First-principles data

CF2O adsorbed on Ir(111)
functional: rev-vdW-DF2
shortest bond from adsorbate O to surface Ir: 2.20 Å
shortest bond from adsorbate C to surface Ir: 2.07 Å
O-C bond length within the adsorbate: 1.40 Å
C-F bond length within the adsorbate: 1.37 Å